DFT results

crystal & space group & method & result \\
\hline
ordered Rb0.5K0.5Cu2Cl2I & Pm, #6 & PBEsol & CBM effective mass 0.37 m_0 \\
Au6CdSb & Pmm2 & r²SCAN & bulk elastic modulus 117 GPa \\